With one-shot HSE06 on r2SCAN+rVV10 orbitals and geometries, we obtain for a Pca2_1 ZrO2 (011) slab in vacuum (8 cation layers) (polar c axis, coverage of 3 HF per 38 Å² on each face) (remark: not checked against measurements; sensitive to the arrangement of H; the k-mesh can miss a band edge) an EA (bulk band edge, positive polar face) of 2.10 eV and a depth of the bulk conduction band minimum below the vacuum level of the negative polar face of 3.47 eV.